r2SCAN gives Hf2NbFe (space group P4/mmm, tetragonal) a mean spins by Hirshfeld partitioning (Fe) of 1.18 μB. r2SCAN predicts that Nb14FeIr (space group P4/mmm, tetragonal) has a mean spins by Hirshfeld partitioning (Fe) of 2.18 μB. r2SCAN predicts that Nb6MnIn (space group Pm-3, cubic) has a mean spins by Hirshfeld partitioning (Mn) of 3.19 μB. r2SCAN predicts that V2Co2Zn (space group P4/mbm, tetragonal) (remark: The state that began with all its spins parallel has lost its moments, and lies 11 meV per spin above this order in r2SCAN, which is far less than parallel spins do in the model. So its spins don't follow the model, and none of these values can be relied on) has a mean spins by Hirshfeld partitioning (Co) of 0.74 μB. r2SCAN predicts that Ti2Co2Sn (space group Cmmm) has a mean spins by Hirshfeld partitioning (Co) of 0.88 μB. r2SCAN predicts that YZrCo2Zn (space group Imm2) has a mean spins by Hirshfeld partitioning (Co) of 0.89 μB. r2SCAN predicts that V3Fe (space group Pm-3n, cubic) (remark: With all its spins parallel, the crystal lies 24 meV per spin above this order in r2SCAN, which is far more than in the model. So its spins don't follow the model, and none of these values can be relied on) has a mean spins by Hirshfeld partitioning (Fe) of 1.56 μB. r2SCAN gives V6FeRu (space group Pm-3, cubic) a mean spins by Hirshfeld partitioning (Fe) of 1.92 μB. r2SCAN gives CrRh2Ir5 (space group I4/mmm) a mean spins by Hirshfeld partitioning (Cr) of 2.21 μB. r2SCAN predicts that NaCu3V4O12 (space group Im-3, cubic) has a mean spins by Hirshfeld partitioning (V) of 0.60 μB. r2SCAN predicts that Ti2Mn3Si (space group P63/mmc, hexagonal) has a mean spins by Hirshfeld partitioning (Mn) of 2.28 μB. r2SCAN predicts that Sr4CrNb3O12 (space group Im-3m) has a mean spins by Hirshfeld partitioning (Cr) of 2.48 μB. r2SCAN predicts that Y2MgCo2 (space group C2/c, monoclinic) has a mean spins by Hirshfeld partitioning (Co) of 1.19 μB. r2SCAN predicts that Zr2Mn (space group P-3m1, trigonal) has a mean spins by Hirshfeld partitioning (Mn) of 3.64 μB. r2SCAN gives cubic SrNiO3 a mean spins by Hirshfeld partitioning (Ni) of 0.81 μB. r2SCAN gives ScZrFeIr (space group F-43m, cubic) a mean spins by Hirshfeld partitioning (Fe) of 1.47 μB. r2SCAN gives TiCoPtCu (space group Pmmm, orthorhombic) (remark: The state that began with all its spins parallel has lost its moments, and lies 12 meV per spin above this order in r2SCAN, which is far less than parallel spins do in the model. So its spins don't follow the model, and none of these values can be relied on) a mean spins by Hirshfeld partitioning (Co) of 1.05 μB. r2SCAN predicts that Sc4CoPdCu2 (space group R-3m) has a mean spins by Hirshfeld partitioning (Co) of 1.27 μB. r2SCAN predicts that Sc4FeAg3 (space group P4/mmm) has a mean spins by Hirshfeld partitioning (Fe) of 2.13 μB. r2SCAN predicts that Zr4FeRu3 (space group P4/mmm) has a mean spins by Hirshfeld partitioning (Fe) of 1.33 μB. r2SCAN gives Ba2CoZn4 (space group I4/mmm, tetragonal) a mean spins by Hirshfeld partitioning (Co) of 1.12 μB. r2SCAN predicts that TiCo2Zn (space group Fm-3m) (remark: The state that began with all its spins parallel has lost its moments, and lies 40 meV per spin above this order in r2SCAN, which is far less than parallel spins do in the model. So its spins don't follow the model, and none of these values can be relied on) has a mean spins by Hirshfeld partitioning (Co) of 1.10 μB. r2SCAN gives Ag6MnCl12 (space group R-3, rhombohedral) a mean spins by Hirshfeld partitioning (Mn) of 3.98 μB. r2SCAN gives Ti5VZn2 (space group I4/mmm, tetragonal) a mean spins by Hirshfeld partitioning (V) of 1.67 μB.